Simulation summary

Q: What does r2SCAN+rVV10 give for CO2 adsorbed on bare cubic TaN(100), distorted (coverage 0.65 per nm², intact) (remark: the thin slab distorts; the surface is metastable, as it has a lower form; a bond of the surface opens)?
A: The shortest interfacial C-Ta bond, adsorbate C to substrate Ta is 2.27 angstrom, the shortest interfacial O-Ta bond, adsorbate O to substrate Ta is 1.97 angstrom, the shortest interfacial C-N bond, adsorbate C to substrate N is 1.41 angstrom and the largest C-O bond length change, adsorbed minus free molecule is 0.213 angstrom.